Heusler MnCo2Si, Si-site Sb, 1 in 8 by r²SCAN+rVV10 => near-Fermi-level density of states (DOS, window half-width ≈ 0.4 eV) 0.285 states/eV per atom, DOS spin polarization near EF 86.91 %, total spin magnetic moment of the cell 41 Bohr magnetons, max. atomic spin moment ms 3.249 Bohr magnetons
MgSe (magnesium selenide) (P42/mnm, no. 136), Se-site P, 1 in 16 by DFT (PBEsol) => total spin magnetic moment of the cell 1 Bohr magnetons, max. atomic spin moment ms 0.437 Bohr magnetons
Zr3AlC2 MAX phase, Al-site Ru, 1 in 6 by r²SCAN+SOC (remark: doubtful: it includes the strain energy of another functional's geometry) => substitution energy 1.1 eV
Ba2ScPd4Sb3 (P-4m2), Bi substituting for Sb (5-fold site), 16.7% Bi by r²SCAN+SOC => near-Fermi-level density of states (DOS, window half-width ≈ 0.4 eV) 0.536 states/eV per atom